crystal & symmetry & system & functional & remark & result \\
\hline
a free-standing (111) film of 5 cation layers cut from polar orthorhombic (Pca21) ZrO2 & - & polar axis c, with 1 × (O²⁻ added on the positive face and O²⁻ taken off on the negative face) per 46 Å² cell & r²SCAN+rVV10 & not checked against measurements & relative energy of the parent bulk polymorph, referenced to bulk monoclinic P21/c 34.8 meV per cation; ΔE$_{vac}$ (P+ surface minus P− surface) 0.19 eV; change in ionization potential relative to the bare film (from the bulk VBM, averaged over both surfaces) -1.22 eV \\
initially clean amorphous InGaZnO$_4$ after adsorption of 1.7 HCl/nm² & - & 1.16 nm² cell & r²SCAN+rVV10 & a rebuilt layer, which a real surface needn't reach; one patch of a glass that a learned potential made & average Bader charge, before surface modification, on surface O atoms that receive 1 added H -1.20 e; mean atoms-in-molecules (AIM) Bader charge after the modification for surface O having 1 added H in its coordination shell -1.23 e; mean length of the intact back bonds to Ga, In before the modification (surface O bonded to 1 H of the added atoms) 1.864 Å; mean length of the intact back bonds to Ga, In after the modification (surface O bonded to 1 H of the added atoms) 1.930 Å \\
the reaction TiNF2* → TiNF* + F* on N/Ti-terminated TiN(100) & - & - & rev-vdW-DF2 & - & d(Ti–F) at the transition state for the bond being cleaved 3.60 angstrom; ν‡ (magnitude of the imaginary frequency, fixed slab) 147 cm-1; q$_{Bader}$(ads) at the TS -1.05 e; ZPE difference between transition state and initial state -0.03 eV \\
RuCl2(CO)2* → RuCl2(CO)* + CO* on Ru(0001) precovered with 4.9 I atoms/nm² & - & 1.02 nm² cell & rev-vdW-DF2 & this method missed its lab check on clean surfaces' barriers; the barrier may be too low, as DFT didn't follow the whole path & energy barrier for the surface reaction from the adsorbed initial state 0.68 eV; transition-state energy relative to the separately adsorbed products 1.84 eV \\
amorphous multicomponent oxide with In, Ga and Zn cations in a mole ratio of 5:1:6 & - & O atom (bonded to 1 Ga and 3 Zn; to 1 Ga and 2 Zn without the defect; 3.70 Å from the defect) at an O vacancy (charge +2; the missing O was bonded to 1 In and 3 Zn; nearest metals Zn at 1.8 Å, Zn at 2.4 Å, Zn at 2.5 Å, Zn at 2.9 Å and In at 3.2 Å) & DFT (r2SCAN) & not checked against measurements; a learned potential made the glass; without the cell's charged background, about 0.2 eV higher per unit of positive charge; with the core hole its sign may differ & initial-state ΔBE(O 1s) vs. the O mean in the defect-free film -0.02 eV; change in the atom's initial-state O 1s binding energy on introducing the defect 0.19 eV \\
Σ9 [1$\bar{1}$0] ATGB with (5 5 11) and (1 1 13) boundary planes in Rh (fcc) & - & - & DFT (r2SCAN) & may depend on the cell's size & largest interstitial void radius, measured to the nearest nucleus 2.10 angstrom \\
uncovered TiN(100) compared with amorphous Al$_2$O$_3$ having an OH density of 7.2 nm⁻² & - & initial uptake of bis(cyclopentadienyl)dihydridomolybdenum after the inhibitor bis(dimethylamino)dimethylsilane (100 Pa; a layer with a one-molecule gap in each cell wherever it stays), precursor at 10 Pa & transition-state theory on r²SCAN+rVV10 (no better than guessing on published processes) & this method missed its lab check on sticking probabilities; first steps on ideal surfaces, not a film's selectivity; one patch of a glass that a learned potential made; the slab has a lower form; this approach missed its lab check on selectivity; uptake on TiN(100) may be too high & base-10 logarithm of the TiN(100)-to-Al$_2$O$_3$ uptake rate ratio at 150 °C 15.8 \\
a-Si$_3$N$_4$ surface bearing 4.3 NH$_2$ groups and 4.3 NH groups per nm² & - & reaction N-H* + AlHMe2 → N-AlMe2* + H2 (AlHMe2 = hydridodimethylaluminium), 1.16 nm² cell, gas at 10 Pa & transition-state theory on rev-vdW-DF2//r²SCAN+rVV10 & this method missed its lab check on sticking probabilities; a higher saddle may lie on the way; its edge-sharing tetrahedra may be unusually reactive; one patch of a glass that a learned potential made; the slab has a lower form & log10(net TOF / s⁻¹) at 150 °C, without competing reactions 4.5; log10(net TOF / s⁻¹) at 250 °C, without competing reactions 4.5; log10(net TOF / s⁻¹) at 350 °C, without competing reactions 4.4; log10(net TOF / s⁻¹) at 450 °C, without competing reactions 4.4 \\
thermal ALD of CuAl2 on Al-terminated θ-CuAl2(001) from [Cu(iPr-amd)]2, then Al(CH3CH(CH2)CH3)3 & - & doses: 10 Pa for 2 s then 100 Pa for 10 s, with 5 s purges, iPr-amd: N,N'-diisopropylacetamidinate & a mean-field microkinetic model on RPBE//rev-vdW-DF2 (worse than guessing on published processes) & this model missed its lab check; the precursor already loosens a ligand as it lands; the model has no sink for the precursor's carbon, so any that stays limits growth; saturation is unsure, as dense layers rebuild the surface; no growth of CuAl2, with solid AlN favoured; that may be false, as this functional puts deposition too far uphill & net areal density of Al atoms added per cycle at 100 °C 0.00 atoms/nm²; net areal density of Cu atoms added per cycle at 100 °C 0.00 atoms/nm² \\
monoclinic Ga$_2$O$_3$ & - & nitrogen incorporated on the oxygen sublattice, on the O site with 3 Ga neighbours at a mean 1.91 Å, net spin 1 μB at charge +2 and 0 μB at charge +1, in a metastable form at charge +1 & hybrid DFT (HSE06) & such values missed their lab check & lattice relaxation energy in charge state +2, starting from the relaxed structure of charge state +1 1.87 eV; dimensionless Huang–Rhys coupling constant S for the defect relaxing in charge state +2 from its charge +1 geometry 61; energy of the effective phonon mode at charge +2, 1D configuration coordinate for the +2/+1 transition 28 meV; lattice relaxation energy in charge state +1, starting from the relaxed structure of charge state +2 1.61 eV; dimensionless Huang–Rhys coupling constant S for the defect relaxing in charge state +1 from its charge +2 geometry 51; energy of the effective phonon mode at charge +1, 1D configuration coordinate for the +2/+1 transition 28 meV \\
HfBr$_4$ adsorbed on α-cristobalite SiO$_2$(101) with a mixed termination of 2.4 trimethylsiloxy and 2.4 OH nm⁻² & - & coverage 0.61 per nm², intact & ωB97M-V//r²SCAN+rVV10 & not checked against measurements; distant slab atoms move, so it may depend on the cell's size; one of several forms of this termination & adsorption energy (negative if bound) -1.07 eV \\
wurtzite-structure AlN containing 4.17 at.% zinc and 4.17 at.% silicon relative to total cations & - & stress-free, one quasi-random Al44Zn2Si2N48 cell, single domain & DFT-PBEsol & the same calculation in r2SCAN+rVV10 missed its lab check & piezoelectric coefficient d$_{33}$ 5.7 pm/V; piezoelectric coefficient d$_{31}$ -2.4 pm/V; piezoelectric coefficient d$_{15}$ -3.1 pm/V; clamped-film piezoelectric coefficient d33,f along c 4.27 pm/V \\
a free-standing (011) film of 4 cation layers cut from polar orthorhombic (Pca21) Hf0.5Zr0.5O2 & - & polar axis c, Hf and Zr in alternate planes, with 1 × (OH⁻ added on the positive face and H⁺ added on the negative face) per 37 Å² cell & r²SCAN+rVV10 & not checked against measurements; sensitive to the arrangement of H; the k-mesh can miss a band edge & electron affinity of the P+ face measured from the bulk E$_C$ 2.71 eV; bulk-referenced electron affinity (negative polarization face) 1.57 eV \\
InN & P6$_3$mc, No. 186 & Sc substituting for In at the I2 intrinsic stacking fault on (0001), charge 0 & HSE06 on r²SCAN geometries & not checked against measurements & ΔE$_{seg}$ (site adjacent to the fault plane, nearest position, negative = segregation favored) 0.050 eV; E$_{seg}$ at the most stable site near the fault, negative for binding 0.005 eV \\
amorphous oxide of In and Zn in the atomic ratio 1:1 & - & O atom (bonded to 3 In and 1 Zn at 2.13 to 2.24 Å), defect-free, quenched sample 3 & DFT (r2SCAN) & such values missed their lab check; a learned potential made the glass & ¹⁷O quadrupole coupling C_Q (eQV_zz/h) -1.93 MHz; EFG asymmetry parameter η 0.67 \\
F_ad on the S-terminated surface of free-standing monolayer MoSSe (Janus 2H) & - & - & r²SCAN+rVV10 & not checked against measurements & binding energy of the free neutral atom to the sheet (positive if bound) 1.45 eV \\